bcc Cr, (100)-oriented surface, outermost layer Cr, subsurface Cr
functional: r²SCAN
γ_surf: 2.42 J/m²
experimental value: Cr (bcc, Im-3m): mean surface energy 2.2 J/m²

hexagonal La2O3, Si-F pair (Si_{La}–F_{O})
functional: PBE0
trap level Et − Ev (+2/0): 4.94 eV

YNb2Al4 (I4/mmm), (101) surface, ending in 2 Al over Nb
functional: r²SCAN
perpendicular relaxation of the outermost aluminum atoms away from the slab's central plane: -0.13 angstrom

CaZnO2 (Pna21), Cl on O's site, site 4a at 0.1 0.14 0.45
functional: r2SCAN with HSE06 band edges
trap level Et − Ev (+1/0): 3.77 eV
donor ionization energy (+1/0): 0.07 eV

Sr6YAl(BO3)6 (R-3), O vacancy, site 18f at 0.01 0.26 0.2
functional: r2SCAN with HSE06 band edges
emission linewidth at room temperature for hole capture by the 0 charge state: 0.85 eV

Ba2BS6 (P2_1/c, monoclinic), (001)-oriented surface, outermost layer Ba, subsurface S and S
functional: r2SCAN+rVV10
occupied surface-state level above the bulk VBM: 0.24 eV
direction-averaged surface stress (tensile positive): 0.0 N/m

PrHo3S6 (P2_1/m, monoclinic), (001)-oriented surface, outermost layer S, subsurface HoS
functional: r²SCAN
γ_surf: 0.98 J/m²

PbAs2O6 (P-31m, trigonal), Cl on the O site (Cl_{O})
functional: r2SCAN with HSE06 band edges
remark: further charges may be stable
ZPL position for hole capture by a center of charge -1: 2.45 eV
Franck-Condon shift dFC for capture of a hole by a center of charge -1: 1.41 eV
⟨ħω⟩ (h⁺ capture, initial q = -1): 50 meV
Huang–Rhys factor S (lower bound, hole capture, q = -1): 28.2
classical hole capture barrier (q = -1): 0.19 eV
peak emission energy Eem for hole capture at charge -1 (if radiative): 1.04 eV

diamond cubic Si (Fd-3m), S on Si's site next to Zn on Si's site
functional: HSE
remark: at or just beyond a band edge in HSE06
acceptor ionization energy (0/−1): 1.24 eV
trap depth Ec − Et (0/−1): -0.10 eV

SrYScTe4 (P2/m, monoclinic), (100)-oriented surface, outermost layer a half layer of Sc, subsurface Te
functional: r2SCAN+rVV10
direction-averaged surface stress (tensile positive): -0.5 N/m

BaAl2Ge2O8 (C2/c, monoclinic), H interstitial (H_{i}), growth conditions giving the lowest defect formation energy
functional: r2SCAN with HSE06 band edges
formation energy ΔEf with the Fermi level at the center of the bandgap: 0.64 eV

M-LiTa3O8, Li on the Ta site (Li_{Ta}), site (0.24, 0.09, 0.75), multiplicity 8, Wyckoff letter f
functional: r2SCAN with HSE06 band edges
trap level Et − Ev (+4/+3): 0.23 eV
trap depth Ec − Et (+4/+3): 4.71 eV
trap level Et − Ev (+3/+1): 1.32 eV
trap depth Ec − Et (+3/+1): 3.62 eV
trap level Et − Ev (−1/−2): 1.99 eV
trap depth Ec − Et (−1/−2): 2.95 eV